- amorphous HfO2 with 6.7 OH per nm², reaction GaCl3 → GaCl2* + Cl* at a full inhibitor layer of (dimethylamino)trimethylsilane (bound by SiMe3(NMe2) + H* → SiC3H9* + C2H7N; 2.5 per nm²), 1.19 nm² cell, gas at 10 Pa: transition-state theory on ωB97M-V//r2SCAN+rVV10 (remark: not checked against measurements; one patch of a glass that a learned potential made; the product can fall back, so it assumes a further step that takes 1 s; with estimated vibrations) log10(net TOF / s⁻¹) at 150 °C, without competing reactions -14.3, log10(net TOF / s⁻¹) at 250 °C, without competing reactions -11.5, log10(net TOF / s⁻¹) at 350 °C, without competing reactions -9.6
- bare W(110), reaction [C4H9S]* + Al(iBu)3 → iBu* + [C4H9S]Al(iBu)2 (Al(iBu)3 = triisobutylaluminium) at a full inhibitor layer of butanethiol (bound by BuSH → C4H9S* + ½ H2; 6.1 per nm²), less one molecule per cell,, 1.48 nm² cell, gas at 10 Pa: transition-state theory on r2SCAN+rVV10 (remark: not checked against measurements; from a constrained structure, not a true saddle; the final products' energy is unknown; the reference layer relaxed to a lower form; with estimated vibrations) log10(net TOF / s⁻¹) at 150 °C, without competing reactions -45.9, log10(net TOF / s⁻¹) at 250 °C, without competing reactions -37.8, log10(net TOF / s⁻¹) at 350 °C, without competing reactions -32.3
- a-Al2O3 with a surface OH coverage of 7.2 per nm², reaction O-[C10H23Si]* + MoO2Cl2 → O-MoOCl2(O[C10H23Si])* at a full inhibitor layer of (dimethylamino)dimethyl(octyl)silane (bound by SiMe2(nOct)(NMe2) + H* → SiC10H23* + C2H7N; 2.7 per nm²), less one molecule per cell,, 10 Pa gas pressure, 1.11 nm² cell: transition-state theory on HSE06-D3(BJ)//r2SCAN+rVV10 (remark: not checked against measurements; one patch of a glass that a learned potential made; the product can fall back, so it assumes a further step that takes 1 s; the slab has a lower form; with estimated vibrations) log10(net TOF / s⁻¹) at 250 °C, without competing reactions -6.6, log10(net TOF / s⁻¹) at 400 °C, without competing reactions -8.0, log10(net TOF / s⁻¹) at 550 °C, without competing reactions -9.4
- a-SiO2 with a surface OH coverage of 4.1 per nm², reaction O-H* + Hf(NMe2)4 → O-Hf(NMe2)3* + HNMe2 (Hf(NMe2)4 = tetrakis(dimethylamido)hafnium) at a full inhibitor layer of (dimethylamino)dimethyl(octyl)silane (bound by SiMe2(nOct)(NMe2) + H* → SiC10H23* + C2H7N; 2.8 per nm²), less one molecule per cell,, 10 Pa gas pressure, 1.45 nm² cell: transition-state theory on HSE06-D3(BJ)//r2SCAN+rVV10 (remark: not checked against measurements; one patch of a glass that a learned potential made; the reference layer relaxed to a lower form; the slab has a lower form; with estimated vibrations) log10(net TOF / s⁻¹) at 150 °C, without competing reactions -5.9, log10(net TOF / s⁻¹) at 250 °C, without competing reactions -6.0, log10(net TOF / s⁻¹) at 350 °C, without competing reactions -6.0
- pristine Cu(111), reaction Ru(EtCp)2 → Ru(EtCp)* + EtCp* (Ru(EtCp)2 = bis(ethylcyclopentadienyl)ruthenium) at a full inhibitor layer of octylphosphonic acid (bound by OctPO3H2 → PC8H18O3* + ½ H2; 5.4 per nm²), less one molecule per cell,, 10 Pa gas pressure, 1.48 nm² cell: transition-state theory on r2SCAN+rVV10 (remark: not checked against measurements; a surface atom is drawn up, over an unknown barrier; an inhibitor lifts off the surface, over an unknown barrier; from a constrained structure, not a true saddle; includes a rearrangement of the surface; the final products' energy is unknown; the inhibitors move aside, over an unknown barrier; the reference layer relaxed to a lower form; with estimated vibrations) log10(net TOF / s⁻¹) at 150 °C, without competing reactions -56.0, log10(net TOF / s⁻¹) at 250 °C, without competing reactions -45.4, log10(net TOF / s⁻¹) at 350 °C, without competing reactions -38.2
- OH-terminated wz-CoO(0001), 5.7 bridge-bonded OH per nm², a model for cobalt's native oxide, reaction MoO2Cl2 → MoO2Cl* + Cl* at a full inhibitor layer of 3-hexyne (bound by hexyne + H* → C6H11*; 2.8 per nm²), 10 Pa gas pressure, 1.40 nm² cell: transition-state theory on HSE06-D3(BJ)//r2SCAN+rVV10 (remark: not checked against measurements; from a constrained structure, not a true saddle; other bonds change too; the top may be a constrained point on the way into the layer; with estimated vibrations) log10(net TOF / s⁻¹) at 250 °C, without competing reactions -9.1, log10(net TOF / s⁻¹) at 400 °C, without competing reactions -7.3, log10(net TOF / s⁻¹) at 550 °C, without competing reactions -6.0
- amorphous MoO3 with an OH density of 4.1 nm⁻², as a model of native Mo oxide, reaction O-H* + Ru(EtCp)2 → O-Ru(EtCp)* + EtCpH (Ru(EtCp)2 = bis(ethylcyclopentadienyl)ruthenium) at a full inhibitor layer of aniline (bound by aniline + OH* → C6H6N* + H2O; 2.7 per nm²), less one molecule per cell,, 10 Pa gas pressure, 1.46 nm² cell: transition-state theory on optB88-vdW//r2SCAN+rVV10 (remark: not checked against measurements; an unconfirmed saddle; one patch of a glass that a learned potential made; with estimated vibrations) log10(net TOF / s⁻¹) at 150 °C, without competing reactions -6.8, log10(net TOF / s⁻¹) at 250 °C, without competing reactions -4.6, log10(net TOF / s⁻¹) at 350 °C, without competing reactions -3.1
- pristine Ru(0001), reaction Ru(tmm)(CO)3 → C7H5O3Ru* + H* (by C-H scission; Ru(tmm)(CO)3 = tricarbonyl(trimethylenemethane)ruthenium) at a full inhibitor layer of pinacolborane (bound by HBpin → BC6H12O2* + ½ H2; 2.5 per nm²), 10 Pa gas pressure, 1.57 nm² cell: transition-state theory on optB88-vdW//r2SCAN+rVV10 (remark: not checked against measurements; assumes that the H is carried off; from a constrained structure, not a true saddle; the inhibitors move aside, over an unknown barrier; the top may be a constrained point on the way into the layer; with estimated vibrations) log10(net TOF / s⁻¹) at 150 °C, without competing reactions -19.7, log10(net TOF / s⁻¹) at 250 °C, without competing reactions -16.2, log10(net TOF / s⁻¹) at 350 °C, without competing reactions -13.9
- a-InGaZnO4 with a surface OH coverage of 6.9 per nm², reaction Ru(PhEt)(Et-chd) → Ru(PhEt)* + Et-chd (Ru(PhEt)(Et-chd) = (1-ethyl-1,4-cyclohexadiene)(ethylbenzene)ruthenium), 10 Pa gas pressure, 1.16 nm² cell: transition-state theory on HSE06-D3(BJ)//r2SCAN+rVV10 (remark: r2SCAN+rVV10 missed its lab check on sticking probabilities; a lower path may exist; crowded by its periodic images; one patch of a glass that a learned potential made; the saddle may be that of another motion; the slab has a lower form; with estimated vibrations) log10(net TOF / s⁻¹) at 150 °C, without competing reactions -6.6, log10(net TOF / s⁻¹) at 250 °C, without competing reactions -5.2, log10(net TOF / s⁻¹) at 350 °C, without competing reactions -4.6, log10(net TOF / s⁻¹) at 450 °C, without competing reactions -4.1
- pristine Rh(111), reaction Ru(tmm)(CO)3 → C7H5O3Ru* + H* (by C-H scission; Ru(tmm)(CO)3 = tricarbonyl(trimethylenemethane)ruthenium) at a full inhibitor layer of aniline (bound by aniline → C6H6N* + ½ H2; 3.0 per nm²), 10 Pa gas pressure, 0.99 nm² cell: transition-state theory on rev-vdW-DF2//r2SCAN+rVV10 (remark: not checked against measurements; assumes that the H is carried off; its electronic state is in doubt; r2SCAN+rVV10's magnetism here may be an artefact; with estimated vibrations) log10(net TOF / s⁻¹) at 150 °C, without competing reactions -16.7, log10(net TOF / s⁻¹) at 250 °C, without competing reactions -14.0, log10(net TOF / s⁻¹) at 350 °C, without competing reactions -12.1
- β-Si3N4(0001) slab with coverages of 6.0 nm⁻² for Si-H and 6.0 nm⁻² for NH, reaction Si-H* + RuCp2 → Si-Ru(C5H5)* + CpH (RuCp2 = bis(cyclopentadienyl)ruthenium), 10 Pa gas pressure, 1.50 nm² cell: transition-state theory on optB88-vdW//r2SCAN+rVV10 (remark: r2SCAN+rVV10 missed its lab check on sticking probabilities; a lower path may exist) log10(net TOF / s⁻¹) at 150 °C, without competing reactions -21.3, log10(net TOF / s⁻¹) at 250 °C, without competing reactions -17.3, log10(net TOF / s⁻¹) at 350 °C, without competing reactions -14.5, log10(net TOF / s⁻¹) at 450 °C, without competing reactions -12.5
- clean TiN(100), reaction [C8H18O3P]* + Ru(tmm)(CO)3 → [C8H18O3P]Ru(tmm)(CO)2* + CO (Ru(tmm)(CO)3 = tricarbonyl(trimethylenemethane)ruthenium) at a full inhibitor layer of octylphosphonic acid (bound by OctPO3H2 → PC8H18O3* + ½ H2; 5.0 per nm²), less one molecule per cell,, 10 Pa gas pressure, 1.78 nm² cell: transition-state theory on optB88-vdW//r2SCAN+rVV10 (remark: not checked against measurements; from a constrained structure, not a true saddle; its electronic state is in doubt; the final products' energy is unknown; with estimated vibrations) log10(net TOF / s⁻¹) at 150 °C, without competing reactions -41.4, log10(net TOF / s⁻¹) at 250 °C, without competing reactions -34.0, log10(net TOF / s⁻¹) at 350 °C, without competing reactions -28.9
- hydroxylated hexagonal La2O3(0001), with 10.0 OH per nm², reaction [C6H6N]* + Ru(EtCp)2 → EtCp* + [C6H6N]Ru(EtCp) (Ru(EtCp)2 = bis(ethylcyclopentadienyl)ruthenium) at a full inhibitor layer of aniline (bound by aniline + OH* → C6H6N* + H2O; 3.3 per nm²), less one molecule per cell,, 1.20 nm² cell, gas at 10 Pa: transition-state theory on rev-vdW-DF2//r2SCAN+rVV10 (remark: not checked against measurements; from a constrained structure, not a true saddle; the constraint may raise the top; the slab has a lower form; the surface has many forms, and lower ones may exist; the true top may be higher; with estimated vibrations) log10(net TOF / s⁻¹) at 150 °C, without competing reactions -43.5, log10(net TOF / s⁻¹) at 250 °C, without competing reactions -35.5, log10(net TOF / s⁻¹) at 350 °C, without competing reactions -30.0
- pristine Co(0001), reaction Ru(chd)(CO)3 → C9H7O3Ru* + H* (by C-H scission; Ru(chd)(CO)3 = tricarbonyl(1,3-cyclohexadiene)ruthenium), 10 Pa gas pressure, 0.84 nm² cell: transition-state theory on r2SCAN+rVV10 (remark: this method missed its lab check on sticking probabilities; a higher saddle may lie on the way; a lower path may exist; assumes that the H is carried off; with estimated vibrations) log10(net TOF / s⁻¹) at 150 °C, without competing reactions 4.2, log10(net TOF / s⁻¹) at 250 °C, without competing reactions 4.2, log10(net TOF / s⁻¹) at 350 °C, without competing reactions 4.1, log10(net TOF / s⁻¹) at 450 °C, without competing reactions 4.1
- native oxide of tungsten, modeled as amorphous WO3 with 4.1 OH per nm², reaction C2H3O2* + H2 → AcOH + H* at a full inhibitor layer of acetic acid (bound by AcOH + OH* → C2H3O2* + H2O; 3.4 per nm²), 10 Pa gas pressure, 1.46 nm² cell: transition-state theory on optB88-vdW//r2SCAN+rVV10 (remark: r2SCAN+rVV10 missed its lab check on layers' densities and losses; from a constrained structure, not a true saddle; one patch of a glass that a learned potential made; other bonds change too; the loss may only thin the layer; the reference surface relaxed to a lower form; with estimated vibrations) log10(net TOF / s⁻¹) at 150 °C, without competing reactions -8.8, log10(net TOF / s⁻¹) at 250 °C, without competing reactions -6.4, log10(net TOF / s⁻¹) at 350 °C, without competing reactions -4.7, log10(net TOF / s⁻¹) at 450 °C, without competing reactions -3.5
- bare (001) face of TiSi2 in the C54 structure (Strukturbericht notation), reaction [C2H5O]* + Hf(NMe2)4 → NMe2* + [C2H5O]Hf(NMe2)3 (Hf(NMe2)4 = tetrakis(dimethylamido)hafnium) at a full inhibitor layer of ethanol (bound by EtOH → C2H5O* + H*; 5.1 per nm²), 10 Pa gas pressure, 1.57 nm² cell: transition-state theory on optB88-vdW//r2SCAN+rVV10 (remark: not checked against measurements; a surface atom is drawn up, over an unknown barrier; from a constrained structure, not a true saddle; includes a rearrangement of the surface; the slab has a lower form; the top may be a constrained point on the way into the layer; with estimated vibrations) log10(net TOF / s⁻¹) at 150 °C, without competing reactions -8.1, log10(net TOF / s⁻¹) at 250 °C, without competing reactions -7.9, log10(net TOF / s⁻¹) at 350 °C, without competing reactions -7.8
- 2×1 reconstruction of the Si0.5Ge0.5 (100) surface terminated with one hydrogen per dimerized atom, reaction MoOCl4 → MoCl4* + O*, 10 Pa gas pressure, 1.22 nm² cell: transition-state theory on HSE06-D3(BJ)//r2SCAN+rVV10 (remark: r2SCAN+rVV10 missed its lab check on sticking probabilities; a higher saddle may lie on the way; an electron probably moves on adsorption; its electronic state is in doubt; one random arrangement of the alloy; other bonds change too; the product can fall back, so it assumes a further step that takes 1 s; with estimated vibrations) log10(net TOF / s⁻¹) at 150 °C, without competing reactions 2.1, log10(net TOF / s⁻¹) at 250 °C, without competing reactions 1.9, log10(net TOF / s⁻¹) at 350 °C, without competing reactions 1.7, log10(net TOF / s⁻¹) at 450 °C, without competing reactions 1.5